First-principles data

| Compound | Space group | Method | Result |
|---|---|---|---|
| Nb2IrAu | P4/mmm | r2SCAN | calculated bandgap 0.0 eV |
| NbWAl6 | P4/mmm | r2SCAN | free-carrier plasma frequency 3.15 eV; √⟨v_F²⟩ 3.81 ×10⁵ m/s; interconnect figure of merit ρλ 20.4 ×10⁻¹⁶ Ω m²; minimum plasma energy ħω_p 2.94 eV; max. plasma freq. 3.25 eV; best-axis ρλ 18.5 ×10⁻¹⁶ Ω m² |
| orthorhombic CaSc₅Zn₆ | Immm, orthorhombic | r2SCAN | number of electrons in occupied 3d states per Sc atom 2.2; band center ε_3d − E_F of occupied Sc states -1.52 eV; number of electrons in occupied 3d states per Zn atom 9.9; band center ε_3d − E_F of occupied Zn states -7.24 eV |
| CaHgP2O7 | P-1 | r²SCAN shifted to the HSE06 gap | direct absorption edge (α = 1 μm⁻¹) 4.77 eV; calculated excess of the optical onset over the energy gap 0.77 eV; direct absorption edge (α = 10 μm⁻¹) 5.58 eV; direct optical absorption coefficient α at λ = 589 nm 0.00 per μm; η_max of an ideal 0.5 μm thick solar cell (direct transitions only) 0.0 % |
| rhombohedral Ba₃Lu₄O₉ | R3, rhombohedral | r2SCAN | elastic modulus c11 213 GPa; elastic modulus c12 90.9 GPa; elastic modulus c13 60.0 GPa; elastic modulus c33 233 GPa; elastic modulus c44 44.4 GPa; elastic modulus c14 -2.8 GPa |
| triclinic RbBa₂CrCl₈ | P-1, triclinic | HSE06 | highest Cr on-site moment magnitude within atom-centered spheres 2.75 μB |
| Zr2PdCu | Amm2 | r2SCAN | magnitude of C_Q(Cu) 21.2 MHz; maximum copper nuclear quadrupole resonance (NQR) frequency 10.7 MHz |
| monoclinic NaBaMnCl₆ | C2, monoclinic | r²SCAN+U+rVV10 | hole effective mass m_h* at 10° to the [10−1] axis 4.5 mₑ; hole effective mass along the b axis 13 mₑ; hole effective mass m_h* at 6° to the [101] axis 24 mₑ |